Q: What does r2SCAN+rVV10 give for Cu7As in Pmmn?
A: The width of the hyperbolic frequency range is 0.00 eV and the ⟨ε_2^inter⟩ (800–2500 nm) is 50.

Q: What does r2SCAN meta-GGA give for Ca2Au4Ga3Sb in P-4m2?
A: The width of the hyperbolic frequency range is 0.00 eV and the ⟨ε_2^inter⟩ (800–2500 nm) is 34.

Task: estimate the r2SCAN meta-GGA result for Zn3Pt2RhY3 in P-62m.
Answer: width of the hyperbolic frequency range 0.00 eV and ⟨ε_2^inter⟩ (800–2500 nm) 44

Task: estimate the r2SCAN meta-GGA result for Pd2MgLa3 in P4/mmm.
Answer: width of the hyperbolic frequency range 0.00 eV and ⟨ε_2^inter⟩ (800–2500 nm) 31

Task: estimate the r2SCAN meta-GGA result for In6Pd6Ba in Immm.
Answer: width of the hyperbolic frequency range 0.00 eV and ⟨ε_2^inter⟩ (800–2500 nm) 42

Task: estimate the r2SCAN meta-GGA result for NiZrHf in Fddd.
Answer: width of the hyperbolic frequency range 0.00 eV and ⟨ε_2^inter⟩ (800–2500 nm) 59

Q: What does r2SCAN meta-GGA give for Ga5Zn2Mg in Immm?
A: The width of the hyperbolic frequency range is 0.00 eV and the ⟨ε_2^inter⟩ (800–2500 nm) is 99.

Q: What does r2SCAN meta-GGA give for Cu4TiMg2Sc in P4/mmm?
A: The width of the hyperbolic frequency range is 0.00 eV and the ⟨ε_2^inter⟩ (800–2500 nm) is 32.

Q: What does r2SCAN meta-GGA give for Zr3IrN in Cmcm?
A: The width of the hyperbolic frequency range is 0.00 eV and the ⟨ε_2^inter⟩ (800–2500 nm) is 36.

Task: estimate the r2SCAN meta-GGA result for GaFeU in P-62m.
Answer: width of the hyperbolic frequency range 0.00 eV and ⟨ε_2^inter⟩ (800–2500 nm) 47

Task: estimate the r2SCAN meta-GGA result for LiRuO4 in Cmcm.
Answer: width of the hyperbolic frequency range 0.01 eV and ⟨ε_2^inter⟩ (800–2500 nm) 0.06

Q: What does r2SCAN meta-GGA give for Y6CN2S3 in C2/m?
A: The width of the hyperbolic frequency range is 0.00 eV and the ⟨ε_2^inter⟩ (800–2500 nm) is 0.99.

Task: estimate the r2SCAN meta-GGA result for SnPt4Pd3 in Pmma.
Answer: width of the hyperbolic frequency range 0.00 eV and ⟨ε_2^inter⟩ (800–2500 nm) 53

Task: estimate the r2SCAN meta-GGA result for Al5Ir4Ta in P4/mmm.
Answer: width of the hyperbolic frequency range 0.00 eV and ⟨ε_2^inter⟩ (800–2500 nm) 31

Task: estimate the r2SCAN+rVV10 result for AgTe2Se in I4mm.
Answer: width of the hyperbolic frequency range 0.96 eV and ⟨ε_2^inter⟩ (800–2500 nm) 35

Q: What does r2SCAN meta-GGA give for Ru2YSrSi2 in P4mm?
A: The width of the hyperbolic frequency range is 0.00 eV and the ⟨ε_2^inter⟩ (800–2500 nm) is 22.